Computed values

[r²SCAN+D3(BJ)-ATM] low quartz (silicon dioxide), +2% equibiaxial strain in (0001): calculated band gap = 6.5 eV [experiment: unstrained SiO2 (quartz, P3121): band gap 9.3 eV (single crystal, 298 K, indirect)]
[DFT (PBE)] TaNb2N3 in Cm, +3% equibiaxial strain in (001): E(ε) − E(0) = 37.54 meV per atom, average in-plane stress (σxx + σyy)/2 (tensile > 0) = 17.54 GPa
[MACE-MPA-0 (machine-learned potential)] YPb3 in Pm-3m: K0 = 48 GPa
[DFT-LDA] Hf2Zr4CN5 in P3m1: mean density of states in a window of roughly ±0.4 eV centred on EF = 0.290 states/eV per atom
[DFT (PBE)] RhPtAl2 in P4/mmm (remark: without LO-TO splitting): highest phonon wavenumber at q = 0 (without LO–TO splitting) = 374 cm-1
[PET-OMat-S (machine-learned potential)] Co6PtNi in P-6m2, under uniaxial strain of +2% in the [11-20] direction, other dimensions fixed: E(ε) − E(0) = 4.053 meV per atom, uniaxial stress (tension positive) = 5.523 GPa
[DFT (r2SCAN)] SnSSe, sheet (remark: doubtful): electron effective mass = 0.35 m₀
[DFT (PBE)] AlB2-type MgB2 in P6/mmm, +1.5% uniaxial strain along [1-100]: wavenumber of the lowest-lying optical phonon at the Brillouin zone centre (negative if imaginary) = 325.7 cm-1
[optB88-vdW] CrTaSe4, sheet, +1.6% uniaxial strain along the shortest lattice vector, other dimensions fixed: work function Φ = 5.4 eV
[PBEsol+D3(BJ)] AsAlO3 in R3m: calculated minimum direct band gap = 4.325 eV
[DFT (PBE)] ordered Mg0.5Cd0.5Se0.75Te0.25 in Cm: K0 = 42 GPa
[PW91] Mg4CuO5 in I4/mmm (remark: doubtful: it includes the strain energy of another functional's geometry): E_f = -2.3 eV atom⁻¹
[DFT (PBEsol)] HfSe2, sheet: E_vac − E_CBM = 5.1 eV
[DFT-LDA] Sc2H3P3O9 in P63/m, -0.75% biaxial strain in the (0001) plane: calculated band gap = 4.5 eV
[DFT (PBE)] Fe3Co2Ni in P4/mmm: net magnetization = 2.0 μB per atom
[DFT (PBE)] ordered W0.5Mo0.5S1.5Se0.5 in P3m1, -1.6% equibiaxial strain in (0001): calculated minimum direct band gap = 1.019 eV